Compound; Symmetry; Case; Method; Result
Ca2PbS3; Cmcm; -; r2SCAN+rVV10, averaged at 300 K; mean hole mass 0.23 mₑ
YSF; No. 62; temperature: 300; Boltzmann equation in PET-MAD, on a structure that the potential relaxed and DFT didn't; "mean lattice thermal conductivity at 300 K by the Boltzmann equation in a learned potential 3.64 W/(m K); lattice thermal conductivity in its best direction at 300 K by the Boltzmann equation in a learned potential 4.96 W/(m K); lattice thermal conductivity in its worst direction at 300 K by the Boltzmann equation in a learned potential 2.34 W/(m K); ratio of the best direction's lattice thermal conductivity to the worst's at 300 K by the Boltzmann equation in a learned potential 2.11; mean lattice thermal conductivity with one isotope of each element at 300 K by the Boltzmann equation in a learned potential 3.65 W/(m K); mean width of the phonons, as a share of their frequency, at 300 K by the Boltzmann equation in a learned potential 2.38 %"
ZnMg2N2; No. 139; temperature: 300, grain: 20; r2SCAN; lattice thermal conductivity along c at 300 K by the Boltzmann equation in r2SCAN 45.04 W/(m K)
OsBa2O6; No. 164; temperature: 300, grain: 50; Boltzmann equation in PET-MAD, on a structure that the potential relaxed and DFT didn't; mean lattice thermal conductivity in grains of 50 nm at 300 K by the Boltzmann equation in a learned potential 2.81 W/(m K)
Ga3CoNa4O8; No. 166; -; HSE06; computed band gap with spin-orbit coupling 4.31 eV
RhInS3; No. 161; -; r2SCAN+rVV10; "shear modulus 52 GPa; Young's modulus 134 GPa"
V2ZnO4; No. 227; temperature: 300; Boltzmann equation in PET-OMat, on a structure that the potential relaxed and DFT didn't; "mean lattice thermal conductivity at 300 K by the Boltzmann equation in a learned potential 17.39 W/(m K); lattice thermal conductivity in its best direction at 300 K by the Boltzmann equation in a learned potential 17.39 W/(m K); lattice thermal conductivity in its worst direction at 300 K by the Boltzmann equation in a learned potential 17.39 W/(m K); ratio of the best direction's lattice thermal conductivity to the worst's at 300 K by the Boltzmann equation in a learned potential 1.00; mean lattice thermal conductivity with one isotope of each element at 300 K by the Boltzmann equation in a learned potential 17.67 W/(m K); mean width of the phonons, as a share of their frequency, at 300 K by the Boltzmann equation in a learned potential 1.41 %"
Be4TeSe3; No. 215; -; G₀W₀@r2SCAN (with r2SCAN's spin-orbit coupling added); "computed least direct gap by G0W0 with spin-orbit coupling 3.31 eV; computed excess of the least direct gap over the band gap by G0W0 with spin-orbit coupling 0.00 eV"
SnCoZr; No. 189; -; r2SCAN; "density 8.44 g/cm³; energy above competing phases 20 meV/atom; cohesive energy 5.00 eV/atom; states at Fermi level 0.22 per eV per atom"
In27Rb8Sb19; No. 160; -; Boltzmann equation in r2SCAN+rVV10; "share of the lattice thermal conductivity that is tunnelling between modes in r2SCAN with dispersion forces at 300 K 27 %; ratio of the best direction's lattice thermal conductivity to the worst's at 300 K by the Boltzmann equation in r2SCAN 1.07; lattice thermal conductivity in its worst direction at 300 K by the Boltzmann equation in r2SCAN 0.64 W/(m K); mean width of the phonons, as a share of their frequency, in r2SCAN with dispersion forces at 300 K 3.0 %; mean lattice thermal conductivity at 300 K by the Boltzmann equation in r2SCAN 0.66 W/(m K)"
WSrO4; No. 141; -; r2SCAN+rVV10; volume 17 Å³ per atom
xenotime YPO4; I41/amd; (310) surface; r2SCAN+rVV10; surface energy 1.1 J/m²